First-principles data

According to r2SCAN+U, Ca2Fe22O33 (P1) has an elastic stiffness C45 of -0.8 GPa, an elastic stiffness C46 of 1.3 GPa and an elastic stiffness C56 of -7.9 GPa.
According to r²SCAN, Zr3Ti2 (C2/c) has a compression modulus of 101 GPa.